Calculated properties

Compound	System	Functional	Remark	Result
Sr:Hf0.5Zr0.5O2 in the antipolar Pbca phase, 6.25 cation% Sr, with compensating V_O on 3.12% of O sites	clamped to the polar phase's (111) plane at +2% biaxial strain, in its own lowest orientation, one quasi-random Hf15Zr15Sr2O62 cell	LDA	not checked against measurements	shortest edge of the pseudocubic cell 5.018 Å; middle edge of the pseudocubic cell 5.107 Å; longest edge of the pseudocubic cell 5.256 Å
β-Si3N4(0001) slab with 6.0 NH2 and 6.0 NH surface sites per nm²	reaction Ta-N-H* + Si2Cl6 → Ta-N-Si(SiCl3)Cl2* + HCl (next cycle's ligand exchange; following N-H* + TaCl5 → N-TaCl4* + HCl and then N-TaCl4* + NH3 → N-TaCl3(NH2)* + HCl and then N-TaCl3(NH2)* + NH3 → N-TaCl2(NH2)2* + HCl and then N-TaCl2(NH2)2* + NH3 → N-TaCl(NH2)3* + HCl and then N-TaCl(NH2)3* + NH3 → N-Ta(NH2)4* + HCl; the grafted Ta is bonded to one NH of the surface; SiCl3 = trichlorosilyl), 1.50 nm² cell	rev-vdW-DF2//r2SCAN+rVV10	r2SCAN+rVV10 missed its lab check on barriers; a higher saddle may lie on the way	activation barrier (from the adsorbed state) 1.10 eV; transition-state energy (relative to the separated reactants) -0.37 eV
interstitial O near the interface of SiO2 on 4H-SiC(11-20)	1.7 Å into the 4H-SiC from interface 2, bonded to 3 Si at charge +2, bonded to 1 C + 1 Si at charge -2	HSE06	one site in one model; one charge is only metastable; includes a wider rearrangement of the stack; this method missed its lab check	transition level above valence band of 4H-SiC (0/-1) 3.18 eV; transition level below conduction band of 4H-SiC (0/-1) -0.04 eV; transition level above valence band of amorphous SiO2 (0/-1) 5.29 eV; transition level below conduction band of amorphous SiO2 (0/-1) 2.18 eV
amorphous In-Ga-Zn oxide (In:Ga:Zn = 1:2:1)	O atom (bonded to 1 In, 1 Ga and 1 Zn; to 2 In, 1 Ga and 1 Zn without the defect; 3.02 Å from the defect) at interstitial H (charge -1; as a hydroxyl; nearest metals Zn at 2.3 Å, Zn at 2.4 Å, Zn at 2.6 Å, Ga at 2.8 Å and Ga at 3.5 Å)	LAK on r2SCAN geometries	such values missed their lab check; a learned potential made the glass; metals trap two of the electrons, and in HSE06 such forms are almost never as stable as charge +1; includes a lasting rearrangement of the glass	quadrupole coupling C_Q of ¹⁷O 4.36 MHz